Ga4 S3 Te1 (Cm), arsenic replacing tellurium, 1 out of 4 by rVV10 → calculated largest energy gap near the Fermi level 0.530 eV, calculated E_gap (HOMO-LUMO) 0.000 eV
Mg3Ga, (111) film, about 12 Å thick by DFT (LDA) (remark: doubtful) → N(E) within ~0.2 eV of EF 0.406 states/eV per atom
Ba1 Se4 Sn2 Sr1 (P2/m), germanium replacing tin (site 1 of 2), 1 out of 8 by DFT (PBEsol) → calculated largest energy gap near the Fermi level 0.975 eV, calculated E_gap (HOMO-LUMO) 0.975 eV
Cr1 Ru2 (Pnma) by DFT (r2SCAN) → average volume per atom 13.0 Å³ per atom
Pb1 Yb1 Zn1 (101̄0) (P6₃mc), t_film = 12.2 Å by DFT (r2SCAN) (remark: doubtful) → N(E) within ~0.2 eV of EF 2.472 states/eV per atom
Bi2 Pb1 S4 (R3̄m), sheet, layer number N = 1 by r2SCAN+rVV10 → EA 5.20 eV
FrLi2AgS2 (C2/m) by hybrid DFT (HSE06) → threshold energy for strong absorption (10 per micrometer) 4.184 eV, reflectance R at λ = 589 nm 8.859 %, n at 589 nm 1.847, extinction coefficient κ (λ = 589 nm) 0.000, n at 193 nm 1.455, extinction coefficient κ (λ = 193 nm) 1.158
Ir1 Nb1 Ta2 (P4₂/mmc), neutral niobium vacancy, pure-element reservoirs, 32-atom supercell by SOGGA (remark: doubtful: it includes the strain energy of another functional's geometry) → defect formation energy 3.91 eV
Pb4SSe2Te (P2/m), neutral Te-on-Pb antisite (next to 1 S, 3 Se and 2 Te), 32-atom cell by hybrid DFT (HSE06) (remark: doubtful: the cells may differ in a second way, such as a distortion that only some of them made, so their differences needn't come from the stated change) → calculated largest energy gap near the Fermi level 0.579 eV, calculated E_gap (HOMO-LUMO) 0.579 eV
Br1 Cl2 Rb1 (R3̄m), tellurium replacing bromine, 1 out of 12 by hybrid DFT (HSE06) (remark: doubtful: it includes the strain energy of another functional's geometry) → energy of substitution 0.63 eV
Ni8 Zn3 Zr1 (P3m1), neutral zinc vacancy (next to 12 Ni and 4 Zn), calculated in a cell of 36 atoms by TASK → N(E) within ~0.4 eV of EF 0.989 states/eV per atom
S3 Se1 Sn1 W1 (110) (Imm2), t_film = 15.3 Å by HSE12s → calculated E_gap 0.00 eV
Co3 Fe3 Ni4 (P3m1), zinc replacing cobalt (next to 6 Co, 3 Fe and 3 Ni), doped with 16.7% zinc by MS-PBEl → N(E) within ~0.4 eV of EF 0.809 states/eV per atom, DOS spin polarization near EF -57.63 %, net spin magnetic moment per cell 29.44 μ_B, maximum spin magnetic moment on a single atom 2.676 μ_B
As2 Ga4 N1 Sb1 (I4̄) by optPBE-vdW → calculated E_gap (HOMO-LUMO) 0.000 eV
As1 In1 Pd3 (P1), germanium replacing indium (site 1 of 2), 1 out of 6 by rev-vdW-DF2 → N(E) within ~0.4 eV of EF 0.390 states/eV per atom
Ag1 Co2 F8 Ni1 (100) (Cmmm), t_film = 9.9 Å by DFT (PBEsol) (remark: not the ground state) → maximum spin magnetic moment on a single atom 2.795 μ_B
Ba2 Br2 Hg1 O2 (C2/m), tellurium replacing bromine, 1 out of 8 by DFT (r2SCAN) → net spin magnetic moment per cell 1 μ_B, maximum spin magnetic moment on a single atom 0.599 μ_B
Cu8 Ti1 (I4/mmm), silver replacing copper (next to 10 Cu and 2 Ti), 1 out of 24 by MACE-MPA-0 (machine-learned potential) → energy of substitution 0.50 eV
Cd2 Mg1 Se4 Zn1 (112̄0) (P3m1), t_film = 4.2 Å by hybrid DFT (HSE06) → surface energy σ 0.27 J/m²
Al1 As4 In3 (Cm), iron replacing aluminum (site 2 of 2), 1 out of 6 by DFT (PBEsol) → energy of substitution 2.25 eV
Li2ThBr6 (P-31m) by r2SCAN+D3(BJ) → cell length a 6.930 angstrom, lattice parameter c 6.357 angstrom, mass per unit volume 4.555 g/cc, nearest-neighbor distance averaged over all atoms 2.769 angstrom, mean interlayer spacing ⟨d⟩ 6.357 angstrom
Ag1 Mo1 Zr6 (C2/m) by MS1 → N(E) within ~0.4 eV of EF 1.049 states/eV per atom
Ca2 Ga4 Ge1 La1 Si3 Y1 (Cm) by MACE-MPA-0 (machine-learned potential) → polycrystalline transverse sound velocity 2.919 km s⁻¹, ΘD (elastic) 343.2 K
Mg2 P2 Sr1 (112̄0) (P3̄m1), t_film = 6.4 Å by HSE12s → EA 2.99 eV